Calculated properties

Task: estimate the r2SCAN+rVV10 result for La$_3$PI$_3$ (I4$_1$32).
Answer: heat of formation -1.7 eV/atom

Task: estimate the r2SCAN result for SnZn$_2$Ca$_3$ (Cmmm).
Answer: Fermi-level density of states 0.54 per eV per atom

Task: estimate the r2SCAN+U result for NiCuBiO$_4$ (Imma).
Answer: free-carrier plasma frequency 0.47 eV, v$_F$,rms 1.30 ×10⁵ m/s, figure of merit ρ$_{0λ}$ 384 ×10⁻¹⁶ Ω m², ω$_p$,min 0.32 eV, ω$_p$,max 0.56 eV and electrical resistivity times electron mean free path (ρ·λ) for transport along the best axis 313 ×10⁻¹⁶ Ω m²

Task: estimate the r2SCAN result for BaMoRuP2 (I-4m2).
Answer: Ba 5p PDOS per atom integrated over occupied states 6.0, Ba 5p-band center vs. E$_F$ (occupied states) -13.82 eV, Mo 4d PDOS per atom integrated over occupied states 5.5, Mo 4d-band center vs. E$_F$ (occupied states) -2.57 eV, Ru 4d PDOS per atom integrated over occupied states 7.5 and Ru 4d-band center vs. E$_F$ (occupied states) -2.60 eV

Q: What does r2SCAN+rVV10 give for MgRbAsCl$_6$ (P312)?
A: The occupied Cl 3p band centre relative to the VBM is -1.98 eV.

Q: What does r2SCAN give for Zr$_2$HfN$_3$ (P-3m1)?
A: The bulk elastic modulus is 268 GPa.

Q: What does r2SCAN give for ZnCo$_2$V$_2$ (P4/mbm)?
A: The net spin moment is 0.0 μB per atom.

Q: What does r2SCAN give for InCu$_2$Ca (Pnma)?
A: The imaginary dielectric function ε$_2$ (interband only) at 3 eV is 7.9 and the imaginary dielectric function ε$_2$ (interband only) at 5 eV is 4.9.

Task: estimate the r2SCAN result for Rh$_4$Y$_3$P$_4$ (Immm).
Answer: V$_{zz}$ at the Rh nucleus 4.16 ×10²¹ V/m² and asymmetry parameter η of the Rh EFG tensor 0.77

Task: estimate the r2SCAN+rVV10 result for BiNb3Te3 (P63/m).
Answer: bismuth 6s density of states at the Fermi energy per eV per bismuth atom 0.011, bismuth 6p density of states at the Fermi energy per eV per bismuth atom 0.27, niobium 4d density of states at the Fermi energy per eV per niobium atom 0.61, tellurium 5s density of states at the Fermi energy per eV per tellurium atom 0.005 and tellurium 5p density of states at the Fermi energy per eV per tellurium atom 0.12

Q: What does r2SCAN+rVV10 give for C$_4$H$_6$F$_4$O$_2$ (P2$_1$/c)?
A: The nearest-neighbour H–O distance is 0.99 angstrom, the nearest-neighbour C–H distance is 1.09 angstrom and the nearest-neighbour C–F distance is 1.36 angstrom.

Task: estimate the r2SCAN result for GaPt$_2$La (Pnma).
Answer: imaginary dielectric function ε$_2$ (interband only) at 0.5 eV 56, imaginary dielectric function ε$_2$ (interband only) at 0.75 eV 43, imaginary dielectric function ε$_2$ (interband only) at 1 eV 31, imaginary dielectric function ε$_2$ (interband only) at 1.25 eV 22, imaginary dielectric function ε$_2$ (interband only) at 1.5 eV 25 and imaginary dielectric function ε$_2$ (interband only) at 2 eV 22